Calculated properties

With LDA, we obtain for a (101̄0) thin film of MgCd₂S₃ (about 10 Å thick ({211} on the underlying cubic axes), with Zn for the outermost Cd) a valence band maximum below the vacuum level of 5.94 eV. With vdW-DF-C09, we obtain for the Hf₂CN₄(101̄1) surface in #164 (14.2 Å film) a valence band maximum below the vacuum level of 5.54 eV. With PBEsol, we obtain for a sheet of CuAsO2 a valence band maximum below the vacuum level of 4.51 eV. Calculations on the BaLaNiRuO₆(100) surface in #82 (5.5 Å film) with r2SCAN (remark: doubtful: the run may have ended in a false, metastable or unconverged electronic or spin state) yield a valence band maximum below the vacuum level of 4.69 eV. Calculations on the Sn₂GeSi(010) surface in #11 (8.6 Å film, hydrogen-capped) with PBEsol yield a valence band maximum below the vacuum level of 4.55 eV. With HSE06, we obtain for the hexagonal ZnTiO₃(101̄1) surface (16.7 Å film) a valence band maximum below the vacuum level of 7.74 eV. With r2SCAN, we obtain for the YGaF₆(001) surface in #225 (16.2 Å film) a valence band maximum below the vacuum level of 9.12 eV. Calculations on the Ga₅PAs₄(100) surface in #119 (4.0 Å film) with HSE06 yield a valence band maximum below the vacuum level of 5.68 eV. With r2SCAN, we obtain for the NaSmTe₂(112̄0) surface in #166 (4.5 Å film) a valence band maximum below the vacuum level of 5.39 eV. Calculations on the tetragonal YSF(100) surface (9.3 Å film) with r2SCAN+D3(BJ)+SOC yield a valence band maximum below the vacuum level of 5.73 eV. Calculations on the Mn₂CuAs₂O₈(001) surface in #2 (12.3 Å film) with r2SCAN+rVV10 yield a valence band maximum below the vacuum level of 5.84 eV. Calculations on the InGa₄PAs₄(112̄0) surface in #160 (6.0 Å film) with PBEsol yield a valence band maximum below the vacuum level of 5.08 eV. Calculations on neutral Se_S in a sheet of In₃GaSe₃S (32-atom cell) with HISS (remark: doubtful) yield a valence band maximum below the vacuum level of 6.78 eV. With PBEsol, we obtain for the Tl₂ReCl₂Br₄(110) surface in #12 (17.2 Å film) (remark: not the ground state) a valence band maximum below the vacuum level of 5.45 eV. Calculations on the Sr₂Zn₃O₅(010) surface in #71 (4.2 Å film) with HSE12s yield a valence band maximum below the vacuum level of 5.82 eV. Calculations on the (100) surface of GaAlSb2 in Pmn21 (8.7 Å film) with PBEsol yield a valence band maximum below the vacuum level of 4.93 eV. With PBEsol, we obtain for the Si₂GeN₄(010) surface in #11 (7.4 Å film) a valence band maximum below the vacuum level of 5.87 eV. With PBEsol, we obtain for the HgZnO₂(112̄0) surface in #166 (9.6 Å film) a valence band maximum below the vacuum level of 5.50 eV. With HSE06, we obtain for the Al₂O₃(100) surface in #36 (14.6 Å film) a valence band maximum below the vacuum level of 9.83 eV. With r2SCAN+D3(BJ)-ATM, we obtain for an isolated sheet of MoReS₄ in #6 (1 layer) a valence band maximum below the vacuum level of 4.90 eV. Calculations on the SrN₆(010) surface in #70 (8.6 Å film) with HSE06 yield a valence band maximum below the vacuum level of 6.27 eV. With TASK, we obtain for the (010) surface of HgZnS2 in Pmc21 (13.8 Å film) a valence band maximum below the vacuum level of 5.93 eV. Calculations on the CaYO₄(010) surface in #8 (7.5 Å film) with HSE06 yield a valence band maximum below the vacuum level of 5.76 eV. With LDA, we obtain for an isolated sheet of LaFAt₂ in #160 (2 layers) (remark: doubtful: the result may have an error that comes from the set-up or the analysis) a valence band maximum below the vacuum level of 5.91 eV.